First-principles data

crystal  symmetry  case  theory  remark  result
HfO2  Pca21  N on O's site, charge +3, at a 3-fold site of O, C1 symmetry  HSE06 at r²SCAN's lattice  -  ⟨d(N–O)⟩ over 2 O neighbors of the defect N 1.430 Å
diamond cubic Si  Fd-3m  Ge on Si's site next to interstitial Si, net spin 1 μB at charge +1 and 0 μB at charge 0, in a metastable form at charge 0  HSE06 + one-dimensional multiphonon theory  one charge is never the lowest (negative U); it has rearranged away from the named sites; the carrier changes its orbital on the way; one vibration describes it poorly; from an extrapolated curve; such values missed their lab check badly, and real capture can be far faster  direct non-radiative multiphonon capture cross-section for holes at 300 K, defect initially in charge state 0 9e-15 cm²; direct non-radiative multiphonon capture cross-section for holes at 150 K, defect initially in charge state 0 1.2e-14 cm²; direct non-radiative multiphonon capture cross-section for holes at 450 K, defect initially in charge state 0 6.9e-15 cm²; hole capture coefficient Cp at 300 K by direct multiphonon capture, initial charge state 0 1.4e-07 cm³/s; apparent activation energy Eσ for hole capture at charge 0, from the cross-section near 300 K -0.01 eV
α-Al2O3  R-3c  Si on Al's site next to Zn on Al's site, charge +1, spin 1/2, about C1 symmetry  PBEsol on HSE06 geometries  -  N↑ − N↓ summed over all Al atoms 0.00 electrons; N↑ − N↓ summed over all O atoms 0.86 electrons; N↑ − N↓ summed over all Si atoms 0.00 electrons; N↑ − N↓ summed over all Zn atoms 0.14 electrons
single B atom on free-standing monolayer 1H-WS₂ with two S vacancies, one per face, as close together as possible  -  -  HSE06-D3(BJ) on r²SCAN+rVV10 geometries  barely checked against measurements  energy required to remove the atom from its most stable site to the free-atom state 5.72 eV; deepest-site energy with respect to the adsorbed atom on the undefected layer -3.57 eV
otherwise clean GaP(001)-2×4 with mixed dimers  -  reaction PH3(g) + Cl* → PH2* + HCl(g) (exchange with a surface group; the molecule's H atom bonds to the surface group's Cl atom, and the rest of the molecule stays on the surface) at a surface Ga atom, a neighbouring P bears H, 2.36 nm² cell  transition-state theory on rev-vdW-DF2//r²SCAN+rVV10  not checked against measurements; a lower path may exist; the barrier may be largely the molecule's release from another site; the products lie above the transition state  log10 of the pseudo-first-order rate constant (s⁻¹) for reaction of a free site with the gas at 1 Torr and 400 °C -1.8; log10 of the pseudo-first-order rate constant (s⁻¹) for reaction of a free site with the gas at 1 Torr and 550 °C -0.9; log10 of the pseudo-first-order rate constant (s⁻¹) for reaction of a free site with the gas at 1 Torr and 700 °C -0.3; log10(k/s⁻¹) from the adsorbed state at 400 °C 4.0; log10(k/s⁻¹) from the adsorbed state at 550 °C 5.5; log10(k/s⁻¹) from the adsorbed state at 700 °C 6.5
amorphous InZnO_x (In/Zn = 1/5)  -  Zn atom (bonded to 4 O; 3.78 Å from the defect) at interstitial H (charge -1; as a hydroxyl; nearest metals Zn at 2.3 Å, Zn at 2.5 Å, Zn at 2.5 Å, Zn at 2.5 Å and In at 2.8 Å)  LAK on r²SCAN geometries  such values missed their lab check; a learned potential made the glass; it may ionize in a larger cell; metals trap two of the electrons, and in HSE06 such forms are almost never as stable as charge +1; includes a lasting rearrangement of the glass  ⁶⁷Zn quadrupolar coupling constant C_Q 11.9 MHz
SiBrI₃* → SiBrI₂* + I* on the Si-terminated Mo₅Si₃(110) surface  -  -  r²SCAN+rVV10//rev-vdW-DF2  the same calculation in rev-vdW-DF2 missed its lab check; the barrier may be too low, as DFT didn't follow the whole path  barrier height from the adsorbed reactant to the transition state 0.39 eV; Ea,app (from the gas-phase reactant) -2.14 eV
ZrSiO₄  I4₁/amd  N substitutional on O (NO)  r²SCAN with HSE06 band edges  this method missed its lab check on levels  ZPL of the conduction-band-to-defect transition (initial charge state 0) 3.92 eV; lattice relaxation energy for electron capture by the 0 charge state 1.08 eV; average phonon energy ⟨ħω⟩ for electron trapping at a defect of charge 0 71 meV; lower limit of the Huang-Rhys parameter for electron capture at q = 0 15.3; classical barrier for nonradiative electron capture in the 0 charge state 1.87 eV; emission bandwidth at 300 K for electron capture by a center of charge 0 0.69 eV
bare (100)-oriented copper surface  -  ordered monolayer of the alcohol C10H5F17O (R-OH → RO* + ½ H2, R = 1H,1H,2H,2H-perfluorodecyl), areal density 2.63 nm⁻², 1-molecule supercell  rev-vdW-DF2  -  no. of gauche bonds in tails 0 per cell; average number of bonds to the surface 4 per molecule; average O(molecule)–Cu(surface) bond distance 2.17 Å
bare In0.5Ga0.5As(110)  -  etch step CH3Cl(g) → CH3 (on 1 As) + Cl (on 1 In) (CH3Cl breaking its C-Cl bond), 1.46 nm² cell  transition-state theory on rev-vdW-DF2//r²SCAN+rVV10  not checked against measurements; the alloy is an ordered stand-in  log₁₀[r(1 Torr, 25 °C)/s⁻¹] for reaction from the gas phase (r per free site) -0.4; log₁₀[r(1 Torr, 250 °C)/s⁻¹] for reaction from the gas phase (r per free site) 0.7; log₁₀[r(1 Torr, 600 °C)/s⁻¹] for reaction from the gas phase (r per free site) 1.5; log10(k/s⁻¹) for barrier crossing from the adsorbed state at 25 °C 2.3; log10(k/s⁻¹) for barrier crossing from the adsorbed state at 250 °C 6.4; log10(k/s⁻¹) for barrier crossing from the adsorbed state at 600 °C 8.7
amorphous In-Zn oxide (In:Zn = 1:1)  -  O atom (bonded to 1 In and 3 Zn at 1.99 to 2.18 Å), defect-free, quenched sample 6  HSE06 on r²SCAN geometries  such values missed their lab check; a learned potential made the glass  C_Q (e²qQ/h) of ¹⁷O 3.52 MHz
unsupported (100) nanosheet comprising 6 cationic layers of orthorhombic Pca21-HfO₂  -  Sm-doped in the second cation plane, 2 Hf replaced and 1 O removed per 1×2 cell of 51 Å², no adsorbates, polar axis c  one-shot HSE06 on r²SCAN+rVV10 orbitals and geometries  not checked against measurements  ΔE_sol for host + bixbyite Sm₂O₃ → Sm-doped host + monoclinic HfO₂ 0.612 eV per Sm
Y(OH)F(H₂O)–OY(OH)₂(H₂O) + H₃O⁺(aq) (Y–O acid hydrolysis, Y₂O₃ cluster model)  -  extra explicit H2O: 3, etchant: 1 mol/L, reaction type: hydrolysis  LC-ωPBE-D3(BJ)/SMD//B3LYP-D4  this method missed its lab check; the change with temperature is unreliable; the metal has fewer neighbors than in many solids, so may react far more easily than its film; the metal may hold too few waters; ωB97M-V's barriers on metals are below measured ones; forms with a further bridge, which can be much lower, were left out  log10(k_Eyring/s⁻¹) per bond at 80 °C with 1 mol/L etchant 5.9
clean p(2×2)-reconstructed Si₀.₅Ge₀.₅(100) surface with asymmetric dimers  -  Pt atom (in C8H13Pt; bonded to 3 C, and to Ge of the surface) of reacted Pt(MeCp)Me3 (split into C8H13Pt (on Ge and Si) and CH3 (on Si)), surface coverage 0.82 nm⁻²  HSE06 ΔSCF on r²SCAN+rVV10 geometries  not checked against measurements; one random arrangement of the alloy; other products may be lower; less sure, as electrons probably drifted into a level that the hole pulls down; less sure for a transition metal in a compound  core-level Pt 4f7/2 binding-energy shift (relative to Pt bonded to 8 C in gaseous Pt(MeCp)Me3) -1.18 eV
InGaZnO₄ in a low-density amorphous state at 5.24 g/cm³  -  9 non-hydroxyl O atoms (those within 4 Å of the defect) at interstitial H (charge +1; as a hydroxyl; nearest metals Zn at 2.5 Å, Zn at 2.6 Å, Ga at 3.3 Å, Zn at 3.4 Å and In at 3.4 Å)  r2SCAN meta-GGA  not checked against measurements; a learned potential made the glass; includes a lasting rearrangement of the glass; without the cell's charged background, about 0.2 eV higher per unit of positive charge  mean initial-state ΔEB(O 1s) relative to the same atoms with no defect -0.07 eV
interstitial N near the interface of amorphous HfO2 on amorphous In3GaZn2O8  -  0.6 Å into the amorphous In3GaZn2O8 from interface 2, bonded to 2 O at charge +3, bonded to 2 Hf + 1 In + 1 O at charge -1  HSE06 hybrid DFT  one site in one model; includes a wider rearrangement of the stack; not converged with the cell's size; this method missed its lab check  effective correlation energy U for defect charge q = +2 0.51 eV; effective correlation energy U for defect charge q = +1 0.12 eV; effective correlation energy U for defect charge q = 0 0.48 eV
Mn-doped SnO₂ (P42/mnm, 4.17% of Sn sites substituted, 1.1×10²¹ cm⁻³)  -  periodic array of neutral dopants, at the undoped r2SCAN lattice, site symmetry mmm  r2SCAN meta-GGA  not checked against measurements  mean radius R1 of the first coordination shell of Mn 1.946 Å; shortest distance from Mn to an atom in its first coordination shell 1.941 Å; longest first-neighbour distance around the manganese atom 1.955 Å; shift of Mn away from its nominal lattice site 0.00 Å; magnetic moment per dopant atom 3 μB; average nearest-neighbor distance of the replaced atom in the undoped crystal 2.064 Å
silanol-terminated SiO₂ (α-cristobalite, (101) face) with 4.9 single ≡Si–OH sites per nm²  -  C atom (in C8H20HfN2; bonded to 2 H, N and C; C-N 1.47 Å, C-C 1.53 Å; one of 3 alike) of the adsorbed product of the step O-Hf(NEt2)3* + H → O-Hf(NEt2)2* + HNEt2 (earlier: Hf(NEt2)4 binds at O-H and loses NEt2 as HNEt2), surface coverage 0.61 nm⁻²  PBEsol ΔSCF on r²SCAN+rVV10 geometries  its lab check passed, but had no case like this; the product may have lower forms  BE(C 1s) relative to E_vac of the surface prior to adsorption (single-line experimental calibration) 290.52 eV
gas-phase dissociative electron attachment e⁻ + ZnCl2(NHMe2) → ZnCl(NHMe2)⁻ (as loosely held pieces) + Cl  -  -  CCSD(T)//ωB97X-D3(BJ)  not checked against measurements  Eth (thermochemical, 0 K) 3.09 eV
bare (111)-oriented palladium surface  -  surface Pd atom (bonded to 9 Pd, and to Si of the adsorbate; 0.1 Å above the adsorbate-free surface's top heavy atom; Pd-Pd 2.70 to 2.85 Å, Pd-adsorbate Si 2.25 Å) beside reacted SiH2Cl2 (split into Cl2Si (on Pd) and 2 × H (on Pd)), surface coverage 0.95 nm⁻²  r²SCAN on r²SCAN+rVV10 geometries  other products may be lower  Bader charge on Pd in the ground state -0.36 e; QTAIM charge of Pd in the presence of the core hole, including the hole's charge -0.09 e
HCOO(a) → CO₂(a) + H(a) on the Rh(100) facet  -  -  rev-vdW-DF2  this method missed its lab check  barrier height from the adsorbed reactant to the transition state 0.59 eV
AlN(0001) with 3/4 ML of F (1 ML = one per top-layer Al atom)  -  surface Al atom (bonded to 3 N; 2.1 Å below the adsorbate-free surface's top heavy atom) beside intact adsorbed pyridine, surface coverage 1.00 nm⁻²  r²SCAN+rVV10  the slab has an unscreened polarization field; a bond of the surface opens  shortest Al–N bond 1.82 Å; length of the longest aluminum–nitrogen bond 1.83 Å
α-GaN  -  Re substitutional on Ga (ReGa), net charge +1, electron spin 1/2, roughly Cs local symmetry  DD-PBE0 on HSE06 geometries  -  N↑ − N↓ summed over all Ga atoms 0.08 electrons; N↑ − N↓ summed over all N atoms 0.19 electrons; N↑ − N↓ summed over all Re atoms 0.72 electrons
HfC  Fm3̄m  vacancy-mediated migration of Ru, at a Hf lattice site with a paired Hf vacancy, rich limits bounded by the pure elements or by spontaneously forming vacancies, no competing compounds included  optB86b-vdW on r²SCAN geometries  the same calculation in r2SCAN missed its lab check; a lower path may be missing; diffusion in real samples may be far faster  diffusion activation energy at the equilibrium vacancy concentration under Hf-rich conditions 11.57 eV; diffusion activation energy at the equilibrium vacancy concentration under C-rich conditions 10.15 eV